r2SCAN run on underdense amorphous InGaZnO4 of density 4.75 g/cm³, O atom (bonded to 2 In and 2 Zn at 1.99 to 2.19 Å), defect-free, quenched sample 6 (remark: such values missed their lab check; a learned potential made the glass) finished: quadrupole coupling C_Q of ¹⁷O = -2.01 MHz, field-gradient asymmetry η = 0.49
transition-state theory on ωB97M-V//r2SCAN+rVV10 run on amorphous SiO2 with 4.1 OH per nm², reaction O-[C3H9Si]* + WF6 → O-WF5* + [C3H9Si]F at a full inhibitor layer of (dimethylamino)trimethylsilane (bound by SiMe3(NMe2) + H* → SiC3H9* + C2H7N; 2.8 per nm²), less one molecule per cell,, 1.45 nm² cell, gas at 10 Pa (remark: not checked against measurements; one patch of a glass that a learned potential made; the slab has a lower form; with estimated vibrations) finished: log10 of the net rate per site in s⁻¹, ignoring competing reactions (250 °C) = -13.4, log10 of the net rate per site in s⁻¹, ignoring competing reactions (400 °C) = -10.5, log10 of the net rate per site in s⁻¹, ignoring competing reactions (550 °C) = -8.6